First-principles data

compound  system  method  remark  result
an isolated pair of neutral Na and Cs atoms  lowest electronic state found, classical scattering by the repulsive part of the potential, Cs striking Na at rest, by laboratory energy  scalar-relativistic r2SCAN  not checked against measurements  elastic stopping cross section at 678 eV 677 eV Å²; elastic stopping cross section at 2034 eV 1160 eV Å²; elastic stopping cross section at 6781 eV 1930 eV Å²
isolated neutral Cl–I atom pair  I → Cl (at rest), vs. E_lab, classical scattering on the repulsive part of V(r), lowest state found  scalar-relativistic r2SCAN  not checked against measurements  elastic stopping cross section at 458 eV 735 eV Å²; elastic stopping cross section at 1374 eV 1320 eV Å²; elastic stopping cross section at 4580 eV 2190 eV Å²; elastic stopping cross section at 13739 eV 3150 eV Å²
an isolated pair of neutral Ir and Pb atoms  lowest electronic state found, classical scattering by the repulsive part of the potential, Pb striking Ir at rest, by laboratory energy  scalar-relativistic r2SCAN  not checked against measurements  elastic stopping cross section at 208 eV 625 eV Å²; elastic stopping cross section at 623 eV 1250 eV Å²; elastic stopping cross section at 2078 eV 2470 eV Å²; elastic stopping cross section at 6234 eV 4290 eV Å²
isolated neutral Na–Sr atom pair  Na → Sr (at rest), vs. E_lab, classical scattering on the repulsive part of V(r), lowest state found  scalar-relativistic r2SCAN  not checked against measurements  elastic stopping cross section at 126 eV 145 eV Å²; elastic stopping cross section at 379 eV 237 eV Å²; elastic stopping cross section at 1262 eV 389 eV Å²; elastic stopping cross section at 3787 eV 527 eV Å²
isolated neutral S–Ag atom pair  S → Ag (at rest), vs. E_lab, classical scattering on the repulsive part of V(r), lowest state found  scalar-relativistic r2SCAN  not checked against measurements  elastic stopping cross section at 130 eV 171 eV Å²; elastic stopping cross section at 389 eV 323 eV Å²; elastic stopping cross section at 1297 eV 573 eV Å²; elastic stopping cross section at 3892 eV 832 eV Å²
isolated neutral B–Br atom pair  B → Br (at rest), vs. E_lab, classical scattering on the repulsive part of V(r), lowest state found  scalar-relativistic r2SCAN  not checked against measurements  elastic stopping cross section at 114 eV 56.3 eV Å²; elastic stopping cross section at 341 eV 89.4 eV Å²; elastic stopping cross section at 1135 eV 131 eV Å²; elastic stopping cross section at 3406 eV 158 eV Å²
isolated neutral Rb–Hf atom pair  Rb → Hf (at rest), vs. E_lab, classical scattering on the repulsive part of V(r), lowest state found  scalar-relativistic r2SCAN  not checked against measurements  elastic stopping cross section at 148 eV 334 eV Å²; elastic stopping cross section at 444 eV 626 eV Å²; elastic stopping cross section at 1479 eV 1160 eV Å²; elastic stopping cross section at 4437 eV 1930 eV Å²
an isolated pair of neutral Cu and In atoms  lowest electronic state found, classical scattering by the repulsive part of the potential, Cu striking In at rest, by laboratory energy  scalar-relativistic r2SCAN  not checked against measurements  elastic stopping cross section at 155 eV 311 eV Å²; elastic stopping cross section at 466 eV 595 eV Å²; elastic stopping cross section at 1553 eV 1070 eV Å²; elastic stopping cross section at 4660 eV 1720 eV Å²
isolated neutral Mn–Fe atom pair  Fe → Mn (at rest), vs. E_lab, classical scattering on the repulsive part of V(r), lowest state found  scalar-relativistic r2SCAN  not checked against measurements  elastic stopping cross section at 202 eV 287 eV Å²; elastic stopping cross section at 605 eV 549 eV Å²; elastic stopping cross section at 2017 eV 1010 eV Å²; elastic stopping cross section at 6050 eV 1600 eV Å²
isolated neutral O–Ba atom pair  O → Ba (at rest), vs. E_lab, classical scattering on the repulsive part of V(r), lowest state found  scalar-relativistic r2SCAN  not checked against measurements  elastic stopping cross section at 112 eV 64.5 eV Å²; elastic stopping cross section at 335 eV 121 eV Å²; elastic stopping cross section at 1117 eV 195 eV Å²; elastic stopping cross section at 3350 eV 269 eV Å²
isolated neutral Be–Fe atom pair  Fe → Be (at rest), vs. E_lab, classical scattering on the repulsive part of V(r), lowest state found  scalar-relativistic r2SCAN  not checked against measurements  elastic stopping cross section at 720 eV 280 eV Å²; elastic stopping cross section at 2159 eV 454 eV Å²; elastic stopping cross section at 7197 eV 631 eV Å²; elastic stopping cross section at 21590 eV 748 eV Å²
isolated neutral Si–Pb atom pair  Pb → Si (at rest), vs. E_lab, classical scattering on the repulsive part of V(r), lowest state found  scalar-relativistic r2SCAN  not checked against measurements  elastic stopping cross section at 838 eV 742 eV Å²; elastic stopping cross section at 2513 eV 1380 eV Å²; elastic stopping cross section at 8378 eV 2460 eV Å²; elastic stopping cross section at 25133 eV 3690 eV Å²
an isolated pair of neutral Mg and Sb atoms  lowest electronic state found, classical scattering by the repulsive part of the potential, Sb striking Mg at rest, by laboratory energy  scalar-relativistic r2SCAN  not checked against measurements  elastic stopping cross section at 601 eV 633 eV Å²; elastic stopping cross section at 1803 eV 1140 eV Å²; elastic stopping cross section at 6010 eV 1900 eV Å²
isolated neutral Ar–Cd atom pair  Ar → Cd (at rest), vs. E_lab, classical scattering on the repulsive part of V(r), lowest state found  scalar-relativistic r2SCAN  not checked against measurements; the basis may hold a barely bound electron too tightly  elastic stopping cross section at 4066 eV 1030 eV Å²
isolated neutral Al–Mn atom pair  Mn → Al (at rest), vs. E_lab, classical scattering on the repulsive part of V(r), lowest state found  scalar-relativistic r2SCAN  not checked against measurements  elastic stopping cross section at 304 eV 398 eV Å²; elastic stopping cross section at 911 eV 695 eV Å²; elastic stopping cross section at 3036 eV 1060 eV Å²; elastic stopping cross section at 9108 eV 1440 eV Å²
isolated neutral Y–Cs atom pair  Y → Cs (at rest), vs. E_lab, classical scattering on the repulsive part of V(r), lowest state found  scalar-relativistic r2SCAN  not checked against measurements  elastic stopping cross section at 167 eV 487 eV Å²; elastic stopping cross section at 501 eV 880 eV Å²; elastic stopping cross section at 1669 eV 1540 eV Å²; elastic stopping cross section at 5007 eV 2460 eV Å²